Computed values

[DFT-LDA] CsCl-type IrGa in Pm-3m, (110) surface, 10.8 Å film: specific surface energy = 1.44 J m-2
[GGA-PBE] D0c Pt3Al, neutral Pt-on-Al antisite, supercell of 32 atoms, under platinum-rich conditions: formation energy E_f = 0.92 eV
[PBE0@PBE] Mo3TeSe5, isolated sheet (remark: doubtful): valence band maximum below the vacuum level = 5.54 eV
[GGA-PBE] LaRu2Si2 in I4/mmm, Ni substituting for Si, 1 in 10: density of states within about 0.4 eV of the Fermi energy = 0.598 states/eV per atom